Calculated properties

Within DFT-r2SCAN, an O atom (bonded to 3 Ga and 1 Zn; 2.83 Å from the defect) at an O vacancy holding one H (charge -1; as H on metal; the missing O was bonded to 1 In, 1 Ga and 1 Zn; nearest metals Zn at 2.2 Å, Ga at 2.2 Å, In at 2.5 Å, Ga at 2.8 Å and Zn at 3.1 Å) in amorphous indium gallium zinc oxide with an atomic ratio of In:Ga:Zn = 1:4:1 (remark: not checked against measurements; a learned potential made the glass; it may ionize in a larger cell; metals trap two of the electrons, and in HSE06 such forms are almost never as stable as charge +1; without the cell's charged background, about 0.2 eV higher per unit of positive charge; with the core hole its sign may differ) is found to have an initial-state O 1s core-level binding energy shift relative to the O average in the defect-free film of -0.21 eV and an O 1s binding energy shift without final-state effects, relative to the same atom in the absence of the defect of -0.05 eV.

An O atom (bonded to 4 Zn; 3.81 Å from the defect) at an O vacancy (charge +2; the missing O was bonded to 1 Ga and 2 Zn; nearest metals Zn at 2.4 Å, Ga at 2.4 Å, Zn at 3.0 Å, Zn at 3.2 Å and Zn at 3.5 Å) in gallium zinc oxide (amorphous, 1 Ga per 2 Zn) was studied in DFT-r2SCAN (remark: not checked against measurements; a learned potential made the glass; without the cell's charged background, about 0.2 eV higher per unit of positive charge; with the core hole its sign may differ), where its initial-state O 1s core-level binding energy shift relative to the O average in the defect-free film equals -0.26 eV and its O 1s binding energy shift without final-state effects, relative to the same atom in the absence of the defect equals 0.17 eV.

Within DFT-r2SCAN, an O atom (bonded to 3 Ga; 3.51 Å from the defect) at an O vacancy holding one H (charge -1; as H on metal; the missing O was bonded to 3 Ga; nearest metals Ga at 1.4 Å, Ga at 1.5 Å, Ga at 2.6 Å, Ga at 2.8 Å and Ga at 3.4 Å) in amorphous form of Ga₂O₃ (remark: not checked against measurements; a learned potential made the glass; the structure isn't a minimum in HSE06; metals trap two of the electrons; without the cell's charged background, about 0.2 eV higher per unit of positive charge; with the core hole its sign may differ) is found to have an initial-state O 1s core-level binding energy shift relative to the O average in the defect-free film of -0.36 eV and an O 1s binding energy shift without final-state effects, relative to the same atom in the absence of the defect of -0.51 eV.

Within DFT-r2SCAN, an O atom (bonded to 1 Ga and 2 Zn; 3.90 Å from the defect) at interstitial H (charge +1; as a hydroxyl; nearest metals Zn at 2.3 Å, Zn at 2.4 Å, Zn at 2.4 Å, Zn at 2.6 Å and Ga at 3.6 Å) in amorphous Ga-Zn oxide (Ga:Zn = 1:1) (remark: not checked against measurements; a learned potential made the glass; without the cell's charged background, about 0.2 eV higher per unit of positive charge; with the core hole its sign may differ) is found to have an initial-state O 1s core-level binding energy shift relative to the O average in the defect-free film of -0.04 eV and an O 1s binding energy shift without final-state effects, relative to the same atom in the absence of the defect of -0.03 eV.